Calculated properties

1. (110)-oriented tetragonal NaAg2Cl3 surface (space group I4/mmm, No. 139), 11.0 Å film: HISS ionization potential 6.92 eV
2. (100)-oriented orthorhombic CdZn4S3Te2 surface (space group Imm2, No. 44), 8.1 Å film: DFT-PBEsol ionization potential 5.28 eV
3. (010)-oriented monoclinic ordered In0.2Ga0.8As surface (space group Cm, No. 8), 6.1 Å film: DFT-r2SCAN ionization potential 5.23 eV
4. NaLaSe2 (space group R-3m), (10-10) surface, 12.5 Å film: TASK ionization potential 4.78 eV
5. (10-11)-oriented trigonal Ca3N2 surface (space group P-3m1, No. 164), 8.9 Å film: DFT-r2SCAN ionization potential 2.48 eV
6. GeSiN2O (space group Cc), (010) surface, 11.3 Å film: MS1 ionization potential 6.68 eV
7. (010)-oriented monoclinic NiWO4 surface (space group P2/c, No. 13), 11.2 Å film: r2SCAN+rVV10 (remark: not the ground state) ionization potential 8.00 eV
8. (100)-oriented tetragonal SrSnS2F surface (space group P4/nmm, No. 129), 7.8 Å film: r2SCAN+SOC ionization potential 5.34 eV
9. (101)-oriented tetragonal LiCl surface (space group P42/mnm, No. 136), 10.1 Å film: DFT-r2SCAN ionization potential 7.69 eV
10. (11-20)-oriented trigonal Rb2LiRhBr6 surface (space group P-3m1, No. 164), 7.3 Å film: DFT-PBEsol ionization potential 5.61 eV
11. (010)-oriented orthorhombic In2Al3P3As2 surface (space group Imm2, No. 44), 8.1 Å film: DFT (LDA) ionization potential 5.27 eV
12. Pb2SSe (space group I41/amd), (110) surface, 8.5 Å film: EV93 ionization potential 4.25 eV
13. (010)-oriented monoclinic KNaTl2O2 surface (space group Cm, No. 8), 3.5 Å film: HISS ionization potential 3.99 eV
14. SnWMoS6, freestanding sheet: DFT (LDA) ionization potential 5.95 eV
15. (100)-oriented tetragonal Cs2OsO2Cl4 surface (space group I4/mmm, No. 139), 3.6 Å film: r2SCAN+rVV10 ionization potential 5.96 eV
16. (010)-oriented monoclinic ordered Cd0.5Hg0.5Se surface (space group Cm, No. 8), 6.5 Å film: DFT-HSE06 ionization potential 5.94 eV